Computed values

Crystal, Symmetry, Theory, net magnetic moment μ [μB per atom]
NaSrHfNbO6, "F-43m, No. 216", hybrid DFT (HSE06), 0.00